First-principles data

Within LAK on r2SCAN geometries, an O atom (bonded to 1 In, 1 Ga and 1 Zn; 2.44 Å from the defect) at an O vacancy holding two H (charge 0; as two H on metals; the missing O was bonded to 1 In, 1 Ga and 1 Zn; nearest metals Ga at 1.9 Å, Zn at 2.3 Å, In at 2.5 Å, Ga at 2.8 Å and Ga at 3.1 Å) in amorphous InGaZnO4 (a-InGaZnO4) (remark: such values missed their lab check; a learned potential made the glass; includes a lasting rearrangement of the glass) is found to have a ¹⁷O quadrupolar coupling constant C_Q of 4.57 MHz.